Calculated properties

* GeSi₃TaW (P4mm, no. 99), biaxially strained by +1.6% in the (100) plane, cell otherwise fixed: r²SCAN+SOC N(E) within ~0.2 eV of E_F 0.221 states/eV per atom
* N₅Nb₂Ta₂V (P3m1, no. 156): WC N(E) within ~0.2 eV of E_F 0.106 states/eV per atom
* ZrCo3Al2 (P4/mmm): PBEsol+SOC N(E) within ~0.2 eV of E_F 0.586 states/eV per atom
* BaF₆LiZn (P312, no. 149): mBEEF (remark: doubtful: a missing or small moment may come from starting with too little spin, or none) N(E) within ~0.2 eV of E_F 1.016 states/eV per atom
* V4C3 (C2/m): DFT-HSE06 N(E) within ~0.2 eV of E_F 0.419 states/eV per atom
* AuInSb₂ (Cmmm, no. 65): DFT-HSE06 N(E) within ~0.2 eV of E_F 0.435 states/eV per atom, average Fermi velocity 8.182 10⁵ m/s
* Ag₂AlCu₂InZr₂ (P-4m2, no. 115): WC N(E) within ~0.2 eV of E_F 0.360 states/eV per atom
* Mo₂PSn (Pmn2₁, no. 31): DFT-PBEsol N(E) within ~0.2 eV of E_F 0.663 states/eV per atom, polycrystalline shear modulus in the Voigt-Reuss-Hill approximation 78.35 GPa, Young's modulus (Voigt–Reuss–Hill average) 204.9 GPa, ν_VRH 0.308, polycrystalline longitudinal elastic wave velocity v_l 5.738 km s⁻¹, aggregate shear-wave velocity V_S 3.025 km s⁻¹